Interstitial Al in Ba2NiUO6 (Fm-3m) was studied in r²SCAN+U, where its voltage on addition of one Al atom equals 0.45 V, its effective volume of one added aluminum atom equals 23.2 Å³ and its total magnetic moment of the cell with one extra Al atom relative to the pristine cell equals 1 Bohr magnetons.
Within DFT-r2SCAN, Al at an interstitial site (Alᵢ) in lanthanum iridium silicide (La₂Ir₂Si) (C2/c, No. 15) (remark: with one Ir atom pushed out of its site) is found to have a voltage on addition of one Al atom of -0.30 V and an effective volume of one added aluminum atom of 21.0 Å³.
Within DFT-r2SCAN, interstitial Al in Fe7Ni5 (Cmmm) (remark: with one Fe atom pushed out of its site) is found to have a voltage on addition of one Al atom of -0.84 V and an effective volume of one added aluminum atom of 21.3 Å³.
Al at an interstitial site (Alᵢ) in lutetium pyrogermanate (Lu₂Ge₂O₇) (C2/m, No. 12) was studied in DFT-r2SCAN (remark: with one Ge atom pushed out of its site), where its voltage on addition of one Al atom equals 0.00 V and its effective volume of one added aluminum atom equals 7.3 Å³.
Within DFT-r2SCAN, Al at an interstitial site (Alᵢ) in tantalum gallium carbide (Ta₄GaC₃) (P6₃/mmc, No. 194) (remark: with one Ga atom pushed out of its site) is found to have a voltage on addition of one Al atom of -0.73 V and an effective volume of one added aluminum atom of 11.9 Å³.
Al at an interstitial site (Alᵢ) in nickel boride (Ni₄B₃) (C2/c, No. 15) was studied in DFT-r2SCAN, where its voltage on addition of one Al atom equals -0.59 V, its effective volume of one added aluminum atom equals 17.4 Å³ and its total magnetic moment of the cell with one extra Al atom relative to the pristine cell equals 0.00 Bohr magnetons.
Within DFT-r2SCAN, interstitial Al (Alᵢ) in aluminum germanide (Al₅Ge) (Cmmm, No. 65) (remark: with one Ge atom pushed out of its site) is found to have a voltage on addition of one Al atom of -0.42 V and an effective volume of one added aluminum atom of 34.0 Å³.
Within DFT-r2SCAN, Al at an interstitial site (Alᵢ) in molybdenum nickel phosphide (MoNiP₂) (P6₃/mmc, No. 194) (remark: with one Ni atom pushed out of its site) is found to have a voltage on addition of one Al atom of -0.67 V and an effective volume of one added aluminum atom of 19.5 Å³.
Al at an interstitial site (Alᵢ) in Ga₄SnSb₂Te (I-42m, No. 121) was studied in r²SCAN+rVV10 (remark: with one Ga atom pushed out of its site, may include the filling of a band), where its voltage on addition of one Al atom equals -0.63 V.
Al at an interstitial site (Alᵢ) in AgIn₃P₂Te₂ (P-4m2, No. 115) was studied in r²SCAN+rVV10 (remark: with one In atom pushed out of its site, may include the filling of a band), where its voltage on addition of one Al atom equals -0.48 V.